First-principles data

With HSE06 on r2SCAN geometries, we obtain for an O atom (bonded to 3 Ga at 1.87 to 1.99 Å) in amorphous form of Ga$_{2}$O$_{3}$ (sample 1, generated by quenching, no defect introduced) (remark: such values missed their lab check; a learned potential made the glass; the sign means little, as η is near 1) a ¹⁷O quadrupole coupling constant (C_Q) of -3.15 MHz.
Calculations on an O atom (bonded to 4 Zn; 3.42 Å from the defect) at an O vacancy (charge +2; the missing O was bonded to 2 Ga and 1 Zn; nearest metals Ga at 2.1 Å, Zn at 2.2 Å, Ga at 2.6 Å, Zn at 3.0 Å and In at 3.2 Å) in amorphous form of InGaZnO$_{4}$ with LAK on r2SCAN geometries (remark: such values missed their lab check; a learned potential made the glass) yield a ¹⁷O quadrupole coupling constant (C_Q) of 2.21 MHz.
Calculations on an O atom (neighbours Zn at 1.96 Å (which has 4 O), In at 2.08 Å (6 O), In at 2.17 Å (5 O), Zn at 2.31 Å (5 O); 2.68 Å from the defect) at an O vacancy (charge 0; the missing O was bonded to 2 In and 1 Zn; nearest metals In at 1.7 Å, Zn at 1.7 Å, In at 1.8 Å, Zn at 3.4 Å and Zn at 3.5 Å) in a-In-Zn-O (cation ratio In:Zn = 1:1) with HSE06 on r2SCAN geometries (remark: such values missed their lab check; a learned potential made the glass; the sign means little, as η is near 1) yield a ¹⁷O quadrupole coupling constant (C_Q) of -3.19 MHz and a quadrupole asymmetry parameter η of 0.88.
Calculations on an O atom (bonded to 4 In; 3.42 Å from the defect) at an O vacancy (charge 0; the missing O was bonded to 3 In; nearest metals In at 1.9 Å, In at 2.5 Å, In at 2.5 Å, In at 3.1 Å and In at 3.3 Å) in a-In-Zn-O (cation ratio In:Zn = 5:1) with DFT (r2SCAN) (remark: such values missed their lab check; a learned potential made the glass; it may ionize in a larger cell) yield a ¹⁷O quadrupole coupling constant (C_Q) of -2.19 MHz and a quadrupole asymmetry parameter η of 0.19.
With LAK on r2SCAN geometries, we obtain for an O atom (bonded to 3 In; 3.85 Å from the defect) at interstitial H (charge -1; as a hydroxyl; nearest metals Ga at 2.5 Å, In at 2.6 Å, Ga at 2.8 Å, In at 3.2 Å and In at 3.3 Å) in a-In-Ga-O (cation ratio In:Ga = 1:1) (remark: such values missed their lab check; a learned potential made the glass; metals trap two of the electrons, and in HSE06 such forms are almost never as stable as charge +1) a ¹⁷O quadrupole coupling constant (C_Q) of 4.23 MHz.
With LAK on r2SCAN geometries, we obtain for an O atom (bonded to 3 Ga; 3.89 Å from the defect) at interstitial H (charge -1; as H on metal; nearest metals Zn at 1.7 Å, Zn at 1.7 Å, Ga at 2.8 Å, Ga at 3.0 Å and Ga at 3.4 Å) in amorphous 1:3:2 indium-gallium-zinc oxide (remark: such values missed their lab check; a learned potential made the glass; usually not the lowest form at this charge) a ¹⁷O quadrupole coupling constant (C_Q) of 5.24 MHz.
With DFT (r2SCAN), we obtain for an O atom (bonded to 3 In and 1 Ga; 3.43 Å from the defect) at interstitial H (charge +1; as a hydroxyl; nearest metals Ga at 2.5 Å, Ga at 2.6 Å, Ga at 2.6 Å, In at 2.8 Å and In at 2.9 Å) in amorphous In-Ga oxide (In:Ga = 2:1) (remark: such values missed their lab check; a learned potential made the glass) a ¹⁷O quadrupole coupling constant (C_Q) of 1.28 MHz and a quadrupole asymmetry parameter η of 0.79.
Calculations on an O atom (bonded to 1 Ga and 3 Zn at 1.84 to 2.04 Å) in amorphous 2:1:2 indium-gallium-zinc oxide (sample 3, generated by quenching, no defect introduced) with HSE06 on r2SCAN geometries (remark: such values missed their lab check; a learned potential made the glass; the sign means little, as η is near 1) yield a ¹⁷O quadrupole coupling constant (C_Q) of -2.23 MHz.
With HSE06 on r2SCAN geometries, we obtain for an O atom (bonded to 1 In, 1 Ga and 2 Zn; 2.70 Å from the defect) at interstitial H (charge +1; as a hydroxyl; nearest metals Zn at 2.3 Å, Ga at 2.4 Å, Zn at 2.9 Å, Zn at 3.0 Å and In at 3.0 Å) in amorphous 2:1:1 indium-gallium-zinc oxide (remark: such values missed their lab check; a learned potential made the glass; the structure isn't a minimum in HSE06) a ¹⁷O quadrupole coupling constant (C_Q) of 1.09 MHz.
With HSE06 on r2SCAN geometries, we obtain for an O atom (bonded to 2 Ga and 1 Zn at 1.84 to 2.03 Å) in amorphous In-Ga-Zn oxide (In:Ga:Zn = 4:2:3) (defect-free, quenched sample 5) (remark: such values missed their lab check; a learned potential made the glass) a ¹⁷O quadrupole coupling constant (C_Q) of 3.58 MHz.
With LAK on r2SCAN geometries, we obtain for an O atom (bonded to 1 In and 2 Ga; 2.48 Å from the defect) at interstitial H (charge -1; as H on metal; nearest metals Ga at 1.7 Å, In at 2.3 Å, Ga at 2.5 Å, In at 2.8 Å and In at 3.1 Å) in a-In-Ga-O (cation ratio In:Ga = 1:5) (remark: such values missed their lab check; a learned potential made the glass; usually not the lowest form at this charge) a ¹⁷O quadrupole coupling constant (C_Q) of 5.05 MHz.
With DFT (r2SCAN), we obtain for an O atom (bonded to 2 In and 2 Zn at 2.02 to 2.25 Å) in amorphous 3:1:2 indium-gallium-zinc oxide (sample 6, generated by quenching, no defect introduced) (remark: such values missed their lab check; a learned potential made the glass) a ¹⁷O quadrupole coupling constant (C_Q) of -2.88 MHz and a quadrupole asymmetry parameter η of 0.62.
With HSE06 on r2SCAN geometries, we obtain for an O atom (bonded to 1 In and 2 Ga; 2.81 Å from the defect) at an O vacancy (charge +2; the missing O was bonded to 2 In and 1 Ga; nearest metals In at 2.4 Å, Ga at 2.6 Å, Ga at 2.8 Å, In at 3.0 Å and Ga at 3.2 Å) in amorphous 1:2:1 indium-gallium-zinc oxide (remark: such values missed their lab check; a learned potential made the glass) a ¹⁷O quadrupole coupling constant (C_Q) of 5.07 MHz.
With LAK on r2SCAN geometries, we obtain for an O atom (bonded to 1 Ga and 2 Zn; 3.09 Å from the defect) at interstitial H (charge -1; as H on metal; nearest metals Zn at 1.7 Å, Zn at 1.9 Å, Ga at 2.4 Å, Ga at 3.2 Å and Zn at 3.3 Å) in a-Ga-Zn-O (cation ratio Ga:Zn = 1:1) (remark: such values missed their lab check; a learned potential made the glass; usually not the lowest form at this charge) a ¹⁷O quadrupole coupling constant (C_Q) of -3.02 MHz.
With HSE06 on r2SCAN geometries, we obtain for an O atom (neighbours Ga at 1.87 Å (which has 4 O), Ga at 1.92 Å (4 O), Ga at 1.92 Å (4 O); 2.65 Å from the defect) at an O vacancy holding one H (charge +1; as H on metal; the missing O was bonded to 2 In and 2 Ga; nearest metals Ga at 2.1 Å, In at 2.2 Å, In at 2.2 Å, Ga at 2.4 Å and In at 3.5 Å) in amorphous 3:2:1 indium-gallium-zinc oxide (remark: such values missed their lab check; a learned potential made the glass) a ¹⁷O quadrupole coupling constant (C_Q) of 4.98 MHz and a quadrupole asymmetry parameter η of 0.08.
Calculations on an O atom (bonded to 3 In; 2.38 Å from the defect) at interstitial H (charge -1; as a hydroxyl; nearest metals Ga at 2.3 Å, In at 2.5 Å, In at 2.7 Å, In at 2.9 Å and Zn at 3.2 Å) in amorphous In-Ga-Zn oxide (In:Ga:Zn = 2:2:1) with DFT (r2SCAN) (remark: such values missed their lab check; a learned potential made the glass; metals trap two of the electrons, and in HSE06 such forms are almost never as stable as charge +1) yield a ¹⁷O quadrupole coupling constant (C_Q) of 5.92 MHz and a quadrupole asymmetry parameter η of 0.12.
With HSE06 on r2SCAN geometries, we obtain for an O atom (bonded to 3 Ga at 1.83 to 1.87 Å) in amorphous In-Ga-Zn oxide (In:Ga:Zn = 2:3:1) (defect-free, quenched sample 2) (remark: such values missed their lab check; a learned potential made the glass) a ¹⁷O quadrupole coupling constant (C_Q) of 6.61 MHz.
Calculations on an O atom (bonded to 3 In; 2.92 Å from the defect) at an O vacancy holding one H (charge +1; as H on metal; the missing O was bonded to 3 In; nearest metals In at 1.6 Å, In at 2.2 Å, In at 2.4 Å, In at 3.1 Å and In at 3.8 Å) in amorphous form of In$_{2}$O$_{3}$ with DFT (r2SCAN) (remark: such values missed their lab check; a learned potential made the glass; includes a lasting rearrangement of the glass) yield a ¹⁷O quadrupole coupling constant (C_Q) of 4.21 MHz and a quadrupole asymmetry parameter η of 0.13.
Calculations on an O atom (bonded to 1 In and 2 Zn; 1.64 Å from the defect) at an O vacancy holding two H (charge +2; as one H on metal and a hydroxyl; the missing O was bonded to 2 In and 2 Zn; nearest metals Zn at 2.0 Å, In at 2.1 Å, In at 2.6 Å, Zn at 3.0 Å and Zn at 3.0 Å) in amorphous In-Zn oxide (In:Zn = 1:2) with LAK on r2SCAN geometries (remark: such values missed their lab check; a learned potential made the glass; the sign means little, as η is near 1) yield a ¹⁷O quadrupole coupling constant (C_Q) of -2.61 MHz.
Calculations on an O atom (bonded to 2 In and 2 Zn; 3.57 Å from the defect) at an O vacancy (charge 0; the missing O was bonded to 2 In and 1 Zn; nearest metals In at 1.3 Å, In at 2.2 Å, Zn at 2.8 Å, Ga at 3.2 Å and In at 3.5 Å) in amorphous 3:1:1 indium-gallium-zinc oxide with HSE06 on r2SCAN geometries (remark: such values missed their lab check; a learned potential made the glass; includes a lasting rearrangement of the glass) yield a ¹⁷O quadrupole coupling constant (C_Q) of 2.40 MHz.
Calculations on an O atom (bonded to 2 In and 1 Zn at 1.94 to 2.10 Å) in amorphous 5:1:3 indium-gallium-zinc oxide (sample 4, generated by quenching, no defect introduced) with DFT (r2SCAN) (remark: such values missed their lab check; a learned potential made the glass) yield a ¹⁷O quadrupole coupling constant (C_Q) of 4.03 MHz and a quadrupole asymmetry parameter η of 0.42.
Calculations on an O atom (bonded to 3 Ga and 1 Zn; 2.29 Å from the defect) at an O vacancy holding one H (charge -1; as H on metal; the missing O was bonded to 3 Ga; nearest metals Ga at 1.8 Å, Ga at 2.0 Å, Ga at 2.3 Å, In at 2.8 Å and Ga at 2.9 Å) in amorphous 1:4:1 indium-gallium-zinc oxide with DFT (r2SCAN) (remark: such values missed their lab check; a learned potential made the glass; metals trap two of the electrons, and in HSE06 such forms are almost never as stable as charge +1; includes a lasting rearrangement of the glass) yield a ¹⁷O quadrupole coupling constant (C_Q) of 4.25 MHz and a quadrupole asymmetry parameter η of 0.42.
Calculations on an O atom (bonded to 4 In and 1 Ga; to 3 In and 1 Ga without the defect; 3.53 Å from the defect) at interstitial H (charge -1; as a hydroxyl; nearest metals Zn at 2.3 Å, In at 2.6 Å, In at 2.8 Å, Zn at 2.9 Å and In at 2.9 Å) in amorphous 5:1:6 indium-gallium-zinc oxide with HSE06 on r2SCAN geometries (remark: such values missed their lab check; a learned potential made the glass; it may ionize in a larger cell; metals trap two of the electrons, and in HSE06 such forms are almost never as stable as charge +1; the sign means little, as η is near 1) yield a ¹⁷O quadrupole coupling constant (C_Q) of 2.90 MHz.
With HSE06 on r2SCAN geometries, we obtain for an O atom (bonded to 2 In and 2 Zn at 1.91 to 2.43 Å) in amorphous 2:1:3 indium-gallium-zinc oxide (sample 1, generated by quenching, no defect introduced) (remark: such values missed their lab check; a learned potential made the glass) a ¹⁷O quadrupole coupling constant (C_Q) of -1.51 MHz.
With HSE06 on r2SCAN geometries, we obtain for an O atom (bonded to 2 Ga and 1 Zn; 2.93 Å from the defect) at an O vacancy (charge 0; the missing O was bonded to 2 Ga and 1 Zn; nearest metals Ga at 1.5 Å, Ga at 1.8 Å, Ga at 3.2 Å, Zn at 3.3 Å and Zn at 3.4 Å) in amorphous 1:1:2 indium-gallium-zinc oxide (remark: such values missed their lab check; a learned potential made the glass; includes a lasting rearrangement of the glass) a ¹⁷O quadrupole coupling constant (C_Q) of -6.01 MHz.
With HSE06 on r2SCAN geometries, we obtain for an O atom (bonded to 2 In and 2 Zn; to 2 In and 3 Zn without the defect; 2.79 Å from the defect) at an O vacancy holding one H (charge -1; as H on metal; the missing O was bonded to 2 In and 2 Zn; nearest metals Zn at 1.8 Å, In at 2.0 Å, In at 2.3 Å, Zn at 2.4 Å and Zn at 3.3 Å) in a-In-Zn-O (cation ratio In:Zn = 1:3) (remark: such values missed their lab check; a learned potential made the glass; it may ionize in a larger cell; metals trap two of the electrons, and in HSE06 such forms are almost never as stable as charge +1) a ¹⁷O quadrupole coupling constant (C_Q) of -2.19 MHz.
With LAK on r2SCAN geometries, we obtain for an O atom (neighbours Ga at 1.80 Å (which has 4 O), Ga at 1.88 Å (4 O), In at 2.13 Å (5 O); 1.42 Å from the defect) at an O vacancy (charge +2; the missing O was bonded to 1 In and 2 Ga; nearest metals Ga at 1.7 Å, Ga at 1.9 Å, In at 2.2 Å, In at 3.2 Å and Ga at 3.5 Å) in a-In-Ga-O (cation ratio In:Ga = 1:2) (remark: such values missed their lab check; a learned potential made the glass) a ¹⁷O quadrupole coupling constant (C_Q) of 5.26 MHz and a quadrupole asymmetry parameter η of 0.23.
Calculations on an O atom (bonded to 2 Ga and 1 Zn; to 3 Ga without the defect; 2.91 Å from the defect) at an O vacancy holding one H (charge +1; as H on metal; the missing O was bonded to 3 Ga; nearest metals Ga at 1.8 Å, Ga at 2.0 Å, Ga at 2.0 Å, Zn at 3.2 Å and Ga at 3.4 Å) in a-Ga-Zn-O (cation ratio Ga:Zn = 5:1) with LAK on r2SCAN geometries (remark: such values missed their lab check; a learned potential made the glass; includes a lasting rearrangement of the glass) yield a ¹⁷O quadrupole coupling constant (C_Q) of -5.66 MHz.
With LAK on r2SCAN geometries, we obtain for an O atom (bonded to 3 In; 3.32 Å from the defect) at an O vacancy holding one H (charge +1; as H on metal; the missing O was bonded to 3 In and 1 Ga; nearest metals Ga at 1.7 Å, In at 2.2 Å, In at 2.5 Å, Ga at 3.3 Å and In at 3.4 Å) in a-In-Ga-O (cation ratio In:Ga = 3:1) (remark: such values missed their lab check; a learned potential made the glass) a ¹⁷O quadrupole coupling constant (C_Q) of 5.32 MHz.